Computed values

At the DFT-LDA level, orthorhombic ordered Hg<sub>0.25</sub>Mg<sub>0.5</sub>Zn<sub>0.25</sub>Se<sub>0.25</sub>Te<sub>0.75</sub> (space group #38) shows an excess enthalpy over a mechanical mixture of Amm2 HgZn<sub>3</sub>SeTe<sub>3</sub> and Amm2 HgMg<sub>3</sub>SeTe<sub>3</sub> of 28.89 meV per atom.
According to HSE06 hybrid DFT, orthorhombic SnHg<sub>2</sub>Cd<sub>2</sub>S<sub>5</sub> (space group #44) has a cell volume per atom of 27.2 Å³/atom.